Calculated properties

Task: estimate the r2SCAN with HSE06 band edges result for substitutional Ni on the Zn site in Ba1 O7 Si2 Zn2 [#63] (optimal growth conditions for forming the defect).
Answer: charge-state +2 formation energy (EF at the VB maximum) -0.60 eV and charge-state +1 formation energy (EF at the VB maximum) -0.99 eV

Task: estimate the r2SCAN result for Ir-193 Mossbauer data on Ba1 Ir1 Sn2 [#63].
Answer: iridium quadrupole splitting Δ -1.78 mm/s, zz component of the Ir electric-field-gradient tensor in its principal axis system -10.1 ×10²¹ V/m² and iridium electric field gradient (EFG) asymmetry parameter 0.96

Q: What does r2SCAN+rVV10 give for Pb2HgO2IBr [Cm]?
A: The zz component of the Hg electric-field-gradient tensor in its principal axis system is -55.1 ×10²¹ V/m², the mercury electric field gradient (EFG) asymmetry parameter is 0.20, the absolute value of eQV_zz/h at the mercury nucleus is 516 MHz and the highest Hg NQR frequency is 260 MHz.

Q: What does r2SCAN+SOC give for Ca1 Mn2 O5 S2 Sr3 [#119]?
A: The orbital magnetic moment of manganese with spins along [1 1̄ 0] is -0.001 μB.

Q: What does r2SCAN give for a-Sc₀.₇Ta₀.₃O₁.₈ deposited on Si (remark: a learned potential made the glass; this method failed its lab check)?
A: The density ρ of the insulating film is 5.198 g cm⁻³ and the electronic dielectric constant of the gate insulator is 4.100.

Task: estimate the r2SCAN result for Co4 Sn4 Sr3 [#217].
Answer: Weiss constant θ 65 K

Task: estimate the HSE06 result for the O vacancy neighboring substitutional Sn on the Ga site in β-gallium sesquioxide [#12] (remark: Sn_Ga–v_O(+3) is lower with its parts further apart; shallow levels aren't counted).
Answer: max. stable charge state 3 e

Q: What does GW (G0W0 from r2SCAN) give for Bi2 Cu1 K1 S4 [#36]?
A: The computed smallest direct gap is 1.50 eV, the computed band gap in the presence of spin-orbit coupling is 0.93 eV and the computed lowest direct bandgap including spin-orbit interaction is 0.93 eV.

Q: What does r2SCAN+rVV10 give for CuMgInTe3 [Cm]?
A: The root-mean-square displacement of Cu along one axis at 298 K is 0.146 Å, the root-mean-square displacement of Mg along one axis at 298 K is 0.138 Å, the root-mean-square displacement of In along one axis at 298 K is 0.128 Å and the root-mean-square displacement of Te along one axis at 298 K is 0.121 Å.

Q: What does r2SCAN+U+rVV10 give for Fe1 O3 [#12]?
A: The electron mass parallel to the b-axis is 0.79 m_0, the electron effective mass at 8° from the normal to the ab plane is 10 m_0 and the electron effective mass at 8° from the a axis is 20 m_0.

Q: What does r2SCAN give for Nb2 O8 Pu1 Rb3 [#164]?
A: The computed band gap in the presence of spin-orbit coupling is 0.33 eV.

Q: What does r2SCAN+rVV10 give for Au1 Cs1 P2 S7 [#15]?
A: The zz component of the Au electric-field-gradient tensor in its principal axis system is 8.48 ×10²¹ V/m² and the gold electric field gradient (EFG) asymmetry parameter is 0.39.

Q: What does HSE06+SOC give for Bi2 Ge3 Se6 [#160]?
A: The relaxation-time-normalized electrical conductivity of the undoped crystal parallel to the c axis at 300 K is 16 ×10¹⁸ per Ω m s, the relaxation-time-normalized electrical conductivity of the undoped crystal parallel to the c axis at 600 K is 14 ×10¹⁸ per Ω m s and the relaxation-time-normalized electrical conductivity of the undoped crystal parallel to the c axis at 900 K is 14 ×10¹⁸ per Ω m s.

Q: What does DD-RSH-CAM give for O vacancy in Ca2V2O7 [C2/m] (site 2c at 0 0 0.5) (remark: further charges may be stable)?
A: The charge-state transition level (2+/+) under the CBM is 2.52 eV and the charge-state transition level (+/0) under the CBM is 0.22 eV.

Q: What does r2SCAN+rVV10 give for Au1 La3 O1 [#63]?
A: The ΔE_hull is 33 meV per atom, the density of states at the Fermi level is 0.60 per eV per atom and the Sommerfeld parameter γ from the bare DOS at EF is 7.05 mJ/(mol K²).

Task: estimate the r2SCAN with HSE06 band edges result for substitutional Si on the Al site in Al2 Ba3 F12 [#58] (optimal growth conditions for forming the defect).
Answer: formation energy for EF in the middle of the band gap -0.24 eV

Q: What does r2SCAN with HSE06 band edges give for substitutional Ge on the B site in B2 O5 Pb2 [#1] (Wyckoff site 1a, x = 0.2, y = 0.35, z = 0.01)?
A: The charge-state transition level (+/-) referenced to the VBM is 3.08 eV and the charge-state transition level (+/-) under the CBM is 0.68 eV.

Q: What does r2SCAN+SOC give for LiGdSe2 [R-3m]?
A: The orbital magnetic moment of gadolinium with spins along [1 2 3̄] is 0.019 μB and the orbital moment μL of Gd for spins parallel to [0.50 1 0.02] is 0.019 μB.

Task: estimate the r2SCAN result for ordered BeTe₀.₅S₀.₅ [#122].
Answer: polaron-renormalised hole mass 0.93 m_0

Q: What does HSE06+SOC give for electrons in the conduction band of 19H-carborundum [#156]?
A: The peak thermoelectric power factor per relaxation time at 300 K is 6.3 ×10¹⁰ W/(m K² s), the peak thermoelectric power factor per relaxation time at 600 K is 18 ×10¹⁰ W/(m K² s) and the peak thermoelectric power factor per relaxation time at 900 K is 33 ×10¹⁰ W/(m K² s).

Task: estimate the r2SCAN result for C1 Cu1 La1 Mn1 [#129] (remark: The state that began with all its spins parallel has moments of quite other sizes, and lies 27 meV per spin above this order in r2SCAN, which is far less than in the model. So its spins don't follow the model, and none of these values can be relied on).
Answer: Neel temperature 248 K, mean-field estimate of the ordering temperature 664 K, Weiss constant θ -236 K, magnon bandwidth 275 meV, maximum spin wave speed c_max 26 km s⁻¹ and min. magnon speed 21 km s⁻¹

Q: What does r2SCAN+SOC give for Co1 Ir1 Pt2 [#160]?
A: The Co orbital moment for magnetization along the c axis is 0.129 μB, the Ir orbital moment for magnetization along the c axis is 0.033 μB, the orbital magnetic moment of cobalt with spins along the a axis is 0.055 μB and the orbital magnetic moment of iridium with spins along the a axis is 0.058 μB.

Q: What does r2SCAN with HSE06 band edges give for Si on N's site in Si2ON2 [Cmc21] (in the growth that favours it most) (remark: further charges may be stable)?
A: The charge-state +3 formation energy (EF at the VB maximum) is 1.14 eV.

Q: What does HSE06+SOC give for Fe4 Si3 Ti1 [#123]?
A: The intrinsic Seebeck coefficient at 600 K is 694 μV K⁻¹ and the intrinsic Seebeck coefficient at 900 K is 507 μV K⁻¹.

Q: What does r2SCAN give for Mo1 Pt3 [#59]?
A: The zz component of the Mo electric-field-gradient tensor in its principal axis system is -0.65 ×10²¹ V/m², the molybdenum electric field gradient (EFG) asymmetry parameter is 0.46, the absolute value of eQV_zz/h at the molybdenum nucleus is 0.344 MHz and the highest Mo NQR frequency is 0.099 MHz.

Q: What does r2SCAN+rVV10 with HSE06 band edges give for the Ge vacancy in Ge1 In1 La1 S4 [#4]?
A: The number of unpaired spins in charge state +1 is 1.

Task: estimate the r2SCAN result for As4 Ga2 Si1 Zn1 [#121].
Answer: polaron-renormalised hole mass 0.36 m_0

Task: estimate the r2SCAN result for Cu2 Mg1 S2 Se2 Si1 [#5].
Answer: root-mean-square displacement of Cu along one axis at 298 K 0.128 Å, root-mean-square displacement of Mg along one axis at 298 K 0.118 Å, root-mean-square displacement of Si along one axis at 298 K 0.087 Å, root-mean-square displacement of Se along one axis at 298 K 0.097 Å and root-mean-square displacement of S along one axis at 298 K 0.096 Å

Task: estimate the HSE06 result for Br2 Cl4 Rb2 Rh1 [#139].
Answer: largest magnitude of the magnetisation integrated over one Rh-centred atomic sphere 0.69 μB

Q: What does r2SCAN+U give for Bi2 Mn1 O8 Te1 [#12]?
A: The largest magnetic moment from the spin density integrated over an atomic sphere is 3.35 μB.

Q: What does r2SCAN+U give for Cr2 O8 Os1 Tl1 [#65]?
A: The zz component of the Tl electric-field-gradient tensor in its principal axis system is -37.6 ×10²¹ V/m².

Q: What does r2SCAN give for La2Ni3ZnAs4 [P-4m2]?
A: The ΔE_hull is 53 meV per atom.